DFT results

Formula	Case	Functional	Remark	Enthalpy of mixing from the two-dimensional end members MoSe2 and MoTe2 of the same structure type [meV per atom]
Mo4Se3Te5	free-standing 2D crystal	HSE06	doubtful: it includes the strain energy of another functional's geometry	10.41
Mo4SeTe7	free-standing 2D crystal	r2SCAN	doubtful: the cell and its end members may not have kept one structure	5.505